Computed values

Compound, Space group, System, Method, Remark, Result
BaAgZn6, P4/mmm, -, DFT (PBEsol), doubtful, density of states within about 0.2 eV of the Fermi level 0.478 states/eV per atom
SrGaN, P4/nmm, "uniaxial [100] strain of -3%, laterally clamped", r²SCAN+D3(BJ), -, "density of states within about 0.2 eV of the Fermi level 0.170 states/eV per atom; energy relative to the unstrained cell 5.904 meV/atom; uniaxial stress, positive in tension -3.531 GPa"
Mn2CoAl3, P4/mmm, -, WC, -, net magnetic moment 0.8 μB per atom
NbW3CN3, Pmm2, -, DFT (r2SCAN), -, resistivity at 300 K 26 μΩ cm